Simulation summary

According to r2SCAN+rVV10, the reaction O-H* + Ru(cymene)(chd) → O-Ru(cymene)(chd·H)* (Ru(cymene)(chd) = (1,3-cyclohexadiene)(p-cymene)ruthenium) at a full inhibitor layer of (dimethylamino)trimethylsilane (bound by SiMe3(NMe2) + H* → SiC3H9* + C2H7N; 0.7 per nm²) on methyl-functionalized amorphous SiO₂ (model of SiOCH) with 2.8 Si-CH₃/nm² and 1.4 OH/nm² (slab cell with a surface area of 1.45 nm²) (remark: not checked against measurements; from a constrained structure, not a true saddle; one patch of a glass that a learned potential made; the slab may have a lower form) has a transition-state energy referenced to the reactants at infinite separation of 0.86 eV, a barrier height measured from the adsorbed state of 1.67 eV and a change in transition-state energy on inhibition, inhibited minus uninhibited, most favourable site on each surface of 0.86 eV.
According to r2SCAN+rVV10, the reaction AlCl3 → AlCl2* + Cl* at a full inhibitor layer of aniline (bound by aniline → C6H6N* + ½ H2; 1.9 per nm²), less one molecule per cell, on bare Ru(0001) (1.57 nm² cell) (remark: not checked against measurements) has a transition-state energy referenced to the reactants at infinite separation of -2.79 eV, a barrier height measured from the adsorbed state of 0.04 eV, a change in transition-state energy on inhibition, inhibited minus uninhibited, most favourable site on each surface of -0.17 eV and a reaction energy with the products still adsorbed, referenced to the separated reactants of -3.21 eV.
According to HSE06-D3(BJ)//r2SCAN+rVV10, the reaction N-H* + MoCp2H2 → N-MoH(C5H5)2* + H2 (MoCp2H2 = bis(cyclopentadienyl)dihydridomolybdenum) at a full inhibitor layer of acetylacetone (enol) (bound by Hacac + NH2* → C5H7O2* + NH3; 3.4 per nm²) on amorphous Si3N4 with 4.3 NH2 and 4.3 NH per nm² (1.16 nm² cell) (remark: not checked against measurements; from a constrained structure, not a true saddle; its edge-sharing tetrahedra may be unusually reactive; its electronic state is in doubt; one patch of a glass that a learned potential made; the slab has a lower form) has a transition-state energy referenced to the reactants at infinite separation of 6.05 eV, a barrier height measured from the adsorbed state of 6.75 eV and a change in transition-state energy on inhibition, inhibited minus uninhibited, most favourable site on each surface of 4.23 eV.